First-principles data

Q: What does DFT (PBEsol) give for 2H-SiC (started as wurtzite)?
A: The computed minimum direct band gap is 3.848 eV.
In experiments on SiC (cubic, F-43m), the smallest direct gap is 6.0 eV (300 K).

Q: What does HSE06@PBE give for barium lead hafnium oxide (BaPbHf2O6) (P4/mmm, tetragonal)?
A: The computed electronic band gap is 4.89 eV.

Task: estimate the PBE0@PBE result for matlockite-type SrFCl.
Answer: computed electronic band gap 8.12 eV

Task: estimate the PBE+D3(BJ) result for molybdenum titanium sulfide (MoTiS4) (P-3m1, trigonal) (+3% biaxial strain in the (0001) plane, other dimensions held) (remark: doubtful: the average over energy may be far from the value at the Fermi level itself, and can even change the other way).
Answer: density of states N(E) averaged over approximately E_F ± 0.4 eV 0.236 states/eV per atom

Q: What does DFT (PBEsol) give for Na2SiO3 (Cmc21, orthorhombic) (-1.2% biaxial strain in the (010) plane)?
A: The computed minimum direct band gap is 4.240 eV.

Task: estimate the HSEsol result for H4CoO2Cl2 (Immm, orthorhombic).
Answer: computed electronic band gap 4.47 eV

Task: estimate the r2SCAN meta-GGA result for Sn3GeSi2N8 (Pm, monoclinic) (-0.75% biaxial strain in the (100) plane).
Answer: lattice parameter along the a axis 8.142 angstrom, unit cell dimension b 3.151 angstrom, lattice constant c 8.280 angstrom, crystallographic density D_x 5.301 g cm⁻³, nearest-neighbor distance averaged over all atoms 1.838 angstrom and shortest Ge nearest-neighbour distance 1.826 angstrom

Task: estimate the DFT-LDA result for scandium zinc aluminum oxide (ScZnAlO4) (R3m, rhombohedral) (remark: doubtful).
Answer: CBM effective mass 0.72 m₀

Task: estimate the r2SCAN meta-GGA result for hafnium rhodium germanide (HfRhGe) (P-62m, hexagonal) (+0.75% biaxial strain in the (0001) plane).
Answer: atomic volume 16.3 Å³ per atom

Task: estimate the DFT (PBE) result for tungsten molybdenum carbide (WMo6C7) (Cm, monoclinic) (+1% biaxial strain in the (100) plane).
Answer: maximum first-shell W–neighbour separation r_max 2.221 angstrom and out-of-plane strain normal to (100) -0.511 %

Task: estimate the MS2 result for ordered Nb0.5Ta0.5Te2 (P-6m2, hexagonal).
Answer: computed electronic band gap 0.00 eV

Q: What does r2SCAN meta-GGA give for potassium hafnium fluoride (K2HfF6) (Fm-3m, cubic) (remark: doubtful)?
A: The lattice parameter along the a axis is 8.459 angstrom.

Q: What does PET-OMat-S (machine-learned potential) give for ScFeRh intermetallic (Imma, orthorhombic) (-3% biaxial strain in the (001) plane)?
A: The atomic volume is 14.8 Å³ per atom.

Q: What does WC give for a 2D slab of As2Te3 (+4.8% biaxial strain in its plane)?
A: The E_vac − E_CBM is 4.64 eV.

Q: What does DFT (PBEsol) give for SnTiN2 (Ima2)?
A: The CBM effective mass is 0.50 m₀.

Q: What does DFT (PBE) give for L10 CuAu (remark: without LO-TO splitting)?
A: The top zone-centre optical mode is 184 cm^-1.